{"compound": "MgIrIn", "space_group": "Pmmm", "method": "r²SCAN", "formation energy per atom [eV/atom]": -0.39}